Within transition-state theory on ωB97M-V//r²SCAN+rVV10, the reaction O-H* + HfCl4 → O-HfCl3* + HCl at a full inhibitor layer of (dimethylamino)trimethylsilane (bound by SiMe3(NMe2) → SiC3H9* + C2H6N*; 0.7 per nm²) on dried a-SiO₂ substrate with strained Si exposed at the surface and free OH at 1.4 groups/nm² (1.45 nm² supercell, gas pressure 10 Pa) (remark: not checked against measurements; one patch of a glass that a learned potential made; the slab has a lower form; with estimated vibrations) is found to have a log10(net TOF / s⁻¹) at 150 °C, without competing reactions of 3.4, a log10(net TOF / s⁻¹) at 250 °C, without competing reactions of 2.7 and a log10(net TOF / s⁻¹) at 350 °C, without competing reactions of 2.2.
The reaction O-[C3H9Si]* + HfCpCl3 → O-Hf(C5H5)Cl2* + [C3H9Si]Cl (HfCpCl3 = trichloro(cyclopentadienyl)hafnium) at a full inhibitor layer of (dimethylamino)trimethylsilane (bound by SiMe3(NMe2) + H* → SiC3H9* + C2H7N; 2.5 per nm²) on a-HfO₂ (6.7 OH/nm²) (1.19 nm² supercell, gas pressure 10 Pa) was studied in transition-state theory on ωB97M-V//r²SCAN+rVV10 (remark: not checked against measurements; one patch of a glass that a learned potential made; with estimated vibrations), where its log10[k(250 °C)/s⁻¹] for the adsorbed precursor state reacting equals -10.0.
Dicarbonyl(cyclopentadienyl)(ethyl)ruthenium adsorbed on a full inhibitor layer of aniline (bound by aniline → C6H6N* + ½ H2; 4.5 per nm²), less one molecule per cell, on pristine TiN(100) (1.78 nm² of surface per supercell) was studied in transition-state theory on r²SCAN+rVV10 (remark: not checked against measurements; with estimated vibrations), where its Arrhenius Ea for molecular desorption at 250 °C equals 0.91 eV, its base-10 logarithm of the Arrhenius A factor for non-dissociative desorption in s⁻¹ at 250 °C equals 19.0, its log10 k_des (k_des in s⁻¹) for desorption of the intact molecule at 150 °C equals 8.1, its log10 k_des (k_des in s⁻¹) for desorption of the intact molecule at 250 °C equals 10.2 and its log10 k_des (k_des in s⁻¹) for desorption of the intact molecule at 350 °C equals 11.6.
The reaction C4H7O* + H2O → C4H8O + OH* at a full inhibitor layer of butanoic acid (bound by nPrCOOH → C4H7O* + O* + ½ H2; 4.0 per nm²) on bare tungsten(110) (1.48 nm² supercell, gas pressure 10 Pa) was studied in transition-state theory on rev-vdW-DF2//r²SCAN+rVV10 (remark: r2SCAN+rVV10 missed its lab check on layers' densities and losses), where its Arrhenius activation energy of the surface reaction starting from the adsorbed state at 250 °C equals 0.31 eV, its log10[k(250 °C)/s⁻¹] for the adsorbed precursor state reacting equals 8.9, its base-10 logarithm of the reverse rate coefficient in s⁻¹ at 250 °C equals 3.7, its Ea,des of the gaseous product at 250 °C (Arrhenius) equals 1.75 eV, its common logarithm of k_des in s⁻¹ for the volatile product at 250 °C equals 2.0 and its log10 of the reaction probability at 250 °C equals -6.3.